We ran CHGNet 0.3.0 (machine-learned potential) on CrBi₄Te₇ (C2/m, No. 12) ((010) in-plane biaxial strain of +1.6%) and found that its ΔE vs. the undeformed cell is 1.039 meV per atom and its average of the two in-plane principal stresses (tension taken as positive) is 0.315 GPa. When WTi₂S₂Se₄ (P3m1, No. 156) ((0001) in-plane biaxial strain of -1%) is calculated with PET-OMat-S+D3(BJ) (machine-learned potential), the ΔE vs. the undeformed cell is 2.647 meV per atom and the average of the two in-plane principal stresses (tension taken as positive) is -2.124 GPa.